With GGA-PBE, we obtain for a (010)-oriented surface of Zn2NCl (Pna21) (thickness t = 10.9 Å) (remark: doubtful: it includes the strain energy of another functional's geometry) a surface energy of 0.78 J/m². With EAM (force field), we obtain for a (001)-oriented surface of Al3Ag (C2/m) (thickness t = 14.4 Å) a surface energy of 1.03 J/m². Calculations on a (0001)-oriented surface of beta-trisilicon tetranitride (P63/m) (thickness t = 5.9 Å) with GGA-PBEsol (remark: doubtful: it includes the strain energy of another functional's geometry) yield a surface energy of 2.77 J/m². When Si3N4 (phase not stated) is measured, the mean surface energy is 1.8 J/m² (clean powder). With GGA-PBEsol, we obtain for a (0001)-oriented surface of D019 SnTi3 (P63/mmc) (thickness t = 9.4 Å) a surface energy of 1.74 J/m². With GGA-PBE, we obtain for a (010)-oriented surface of WCoP (Pnma) (thickness t = 3.8 Å) a surface energy of 2.24 J/m². With WC, we obtain for a (11-20)-oriented surface of delta-tungsten mononitride (P-6m2) (thickness t = 14.4 Å) (remark: doubtful: it includes the strain energy of another functional's geometry) a surface energy of 2.03 J/m². With PBE+D3, we obtain for the (11-20) surface of LiMgH3 (R3c) (7.4 Å film) (remark: doubtful: it includes the strain energy of another functional's geometry) a surface energy of 0.87 J/m². Calculations on the (001) surface of tetragonal scheelite BiVO4 (I41/a) (11.6 Å film) with GGA-PBEsol yield a surface energy of 0.44 J/m². Calculations on a (0001)-oriented surface of TlMo3Te3 (P63/m) (thickness t = 6.8 Å) with MACE-MPA-0 (machine-learned potential) yield a surface energy of 0.65 J/m². With GGA-PBE, we obtain for a (11-20)-oriented surface of Al3Ga2As5 (R3m) (thickness t = 8.1 Å) a surface energy of 0.64 J/m². Calculations on a (001)-oriented surface of B20 nickel monosilicide (thickness t = 6.7 Å) with PET-OMat-S (machine-learned potential) yield a surface energy of 0.89 J/m². Calculations on a (11-20)-oriented surface of rubidium hexafluoroarsenate(V) (R-3) (thickness t = 7.8 Å) with PET-MAD-S 1.6+D3(BJ) (machine-learned potential) yield a surface energy of 0.20 J/m². With GGA-PBEsol, we obtain for a (0001)-oriented surface of SnCu3 (P63/mmc) (thickness t = 4.3 Å) a surface energy of 1.12 J/m². Calculations on a (001)-oriented surface of Bi2Sn6AuPd (P2) (thickness t = 11.7 Å) with r²SCAN (remark: doubtful: it includes the strain energy of another functional's geometry) yield a surface energy of 0.38 J/m². Calculations on the (001) surface of rutile TiO2 (P42/mnm) (4.5 Å film) with GGA-PBEsol (remark: doubtful: it includes the strain energy of another functional's geometry) yield a surface energy of 2.10 J/m². As measured, TiO2 (rutile, P42/mnm) has a mean surface energy of 2.2 J/m² (anhydrous surface). With r²SCAN, we obtain for the (11-20) surface of TiMoN (P3m1) (7.5 Å film) (remark: doubtful: it includes the strain energy of another functional's geometry) a surface energy of 2.77 J/m². With r²SCAN, we obtain for a (110)-oriented surface of tetragonal chromium monoboride (thickness t = 6.1 Å) a surface energy of 3.02 J/m². Calculations on a (001)-oriented surface of Al4Ni3 (C2/m) (thickness t = 4.5 Å) with GGA-PBEsol yield a surface energy of 1.63 J/m². With GGA-PBEsol, we obtain for a (10-10)-oriented surface of wurtzite boron nitride (thickness t = 6.6 Å) a surface energy of 0.37 J/m². Calculations on a (001)-oriented surface of FeNi (Pmma) (thickness t = 12.9 Å) with r²SCAN yield a surface energy of 2.11 J/m². Calculations on the (001) surface of PdSn4 (Ccce) (9.6 Å film) with vdW-DF-cx (remark: doubtful: it includes the strain energy of another functional's geometry) yield a surface energy of 0.93 J/m². Calculations on a (001)-oriented surface of rock-salt gallium(III) nitride (thickness t = 8.4 Å) with r²SCAN (remark: doubtful: it includes the strain energy of another functional's geometry) yield a surface energy of 1.10 J/m². With r²SCAN, we obtain for the (010) surface of BaAg2TiS4 (I222) (3.5 Å film) a surface energy of 0.30 J/m². Calculations on a (10-10)-oriented surface of iron palladium (P63/mmc) (thickness t = 4.6 Å) with MEAM (force field) yield a surface energy of 1.82 J/m².